{"formula": "tetragonal Pd2SrAs2", "sg": "P4/nmm", "xc": "r2SCAN", "net magnetic moment μ [Bohr magnetons per atom]": 0.00}